Simulation summary

Formula  System  Theory  Minimum molecule–sheet distance d(H_mol–B_sheet) [Å]  F-H bond length in the molecule [Å]  max. atomic displacement (sheet) [Å]  net magnetic moment [Bohr magnetons]
one HF molecule on free-standing monolayer h-BN with a ten-atom hole (two fused rings) whose 8 rim atoms each carry one H  the relaxed defect's two sides differ, and one is called the upper, in its physisorption well on the upper side  r²SCAN+rVV10  2.63  0.942  0.63  0.00